First-principles data

bare Mo(110), surface Mo atom (bonded to 10 Mo, and to N and Al of the adsorbate; 0.1 Å above the adsorbate-free surface's top heavy atom; one of 3 alike) beside intact adsorbed Al(NMe2)3, coverage 0.89 per nm²
functional: r2SCAN+rVV10
lower end of the Mo–Mo bond-length range: 2.70 Å
longest Mo-Mo bond distance: 3.24 Å
length of the Mo-N bond to the adsorbed species: 2.39 Å
length of the Mo-Al bond to the adsorbed species: 2.74 Å